DFT results

ring-opening reaction between aqueous HF<sub>2</sub>⁻ and the strained-SiO<sub>2</sub> model compound SiF<sub>2</sub>O(SiH<sub>2</sub>O) via Si–O scission at SiF<sub>2</sub>-O, 3 further explicit waters, etchant at 1 mol/L, associative path | B3LYP-D4/C-PCM (remark: this method missed its lab check) | increase in Gibbs energy at 25 °C across the pair of points setting the barrier in ωB97M-V: 42.0 kJ/mol
loss of H⁻ from CH<sub>2</sub>ClCH<sub>2</sub>Cl on gas-phase electron attachment to leave neutral CH<sub>2</sub>ClCHCl, parent molecule: 1,2-dichloroethane | ωB97M-V//ωB97X-D3(BJ) (remark: not checked against measurements) | thermochemical onset at 0 K: 3.34 eV
polar orthorhombic (Pca21) ZrO2 with B on 6.25% of the cation sites and compensating vacancies on 1.56% of the O sites, stress-free, one quasi-random Zr30B2O63 cell, uniform polarization reversal through the tetragonal structure | GGA-PBEsol (remark: not checked against measurements; the saddle didn't fully converge; the tetragonal structure is distorted) | energy barrier for polarization reversal: 65.1 meV per formula unit
a free-standing (-111) film of 6 cation layers cut from monoclinic (P21/c) HfO2, bare, doped with 1 Ca for Hf and 1 O vacancy per 44 Å² cell, dopants in the outermost cation layer | LDA on r²SCAN+rVV10 geometries (remark: the same calculation in r2SCAN+rVV10 missed its lab check) | segregation energy from the film's middle (negative if favorable): -2.286 eV per Ca
the second intermediate in the aqueous cleavage of the Si-N bond of Si(OPO(OH)2)(OH)2-NHSiH3 (a cluster model of nitride in phosphoric acid) by acid hydrolysis with H3O⁺, 3 further explicit waters, etchant at 1 mol/L, associative path; at this point: adduct | B3LYP-D4/C-PCM | Si–N distance to the leaving group: 1.988 Å
eta-Nb<sub>3</sub>Ni<sub>2</sub>Si, r2SCAN structure | r²SCAN | ρ₀ × λ, isotropic constant electron mean free path: 27.1 ×10⁻¹⁶ Ω m²
wurtzite Al<sub>0.667</sub>Sc<sub>0.167</sub>Ga<sub>0.167</sub>N, 180° domain wall, (10-10) wall plane, the zigzag inversion boundary IDB*, one random arrangement of 216 sites | r²SCAN+rVV10 (remark: not checked against measurements) | areal energy density of the domain wall: 216 mJ/m² | average domain wall migration barrier per unit area for a one-step advance of a flat wall: 454 mJ/m²
Nb(110) with 0.8 Cl/nm² on the terrace, etch step *NbCl3 + *Cl → NbCl4(g) (the Nb is an adatom, and takes Cl from the terrace), 1.23 nm² cell | transition-state theory on rev-vdW-DF2//r²SCAN+rVV10 (remark: not checked against measurements; a higher saddle may lie on the way; the products lie above the transition state) | log10(k/s⁻¹) for barrier crossing at 25 °C: 6.0 | log10(k/s⁻¹) for barrier crossing at 250 °C: 8.8 | log10(k/s⁻¹) for barrier crossing at 600 °C: 10.2
monoclinic HfO<sub>2</sub> (#14), substitutional Mn on the Hf site, charge 0, spin 3/2, about C1 symmetry, nucleus: Mn with 6 O at 1.84 to 2.16 Å, part of the defect and with the most spin | HSE (remark: transition-metal guests' couplings missed their lab check; the orbital term is left out, and may be large) | ⁵⁵Mn principal hyperfine coupling constant of smallest magnitude: -115 MHz | ⁵⁵Mn A-tensor principal component (middle by magnitude): -128 MHz | ⁵⁵Mn principal hyperfine coupling constant (largest in magnitude): -132 MHz | core-polarization contribution to the ⁵⁵Mn isotropic hyperfine constant: -267 MHz
Al_3/O-TiN(111) (full O layer on the next N sites), lowest flat-lying form | r²SCAN+rVV10 (remark: an idealized termination) | shortest Al-Al distance in the cluster: 2.89 Å | d<sub>min</sub> to surface O: 1.82 Å | net atomic charge summed over the cluster, Bader method: 4.36 e | Hirshfeld net spin population N↑ − N↓ of the cluster: 0.0 μ_B | adhesion energy from a single-point free-cluster reference at the supported geometry (positive if bound): 7.26 eV
amorphous InGaZnO<sub>4</sub> with a low mass density of 5.24 g cm⁻³, O atom (bonded to 1 In, 2 Ga and 1 Zn at 1.93 to 2.19 Å), defect-free, quenched sample 1 | HSE06 on r²SCAN geometries (remark: such values missed their lab check; a learned potential made the glass) | electric quadrupole coupling constant C_Q of the O-17 nucleus: -1.83 MHz
dissociative ionization of gas-phase TiClBr<sub>3</sub> by electron impact to give TiBr<sub>3</sub>⁺ + Cl + 2e⁻ | B2GP-PLYP-D3(BJ)//ωB97X-D3(BJ) (remark: not checked against measurements) | thermochemical onset at 0 K: 12.43 eV